First-principles data

Task: estimate the DFT (r2SCAN) result for an O atom (bonded to 3 Ga; 3.40 Å from the defect) at interstitial H (charge -1; as H on metal; nearest metals Ga at 1.6 Å, Zn at 2.5 Å, Zn at 2.8 Å, Ga at 3.1 Å and Ga at 3.2 Å) in a-InGaZnO4 model prepared by cooling at 270 K/ps (remark: such values missed their lab check; a learned potential made the glass; usually not the lowest form at this charge).
Answer: ¹⁷O QCC (C_Q) 6.44 MHz and electric field gradient asymmetry parameter 0.35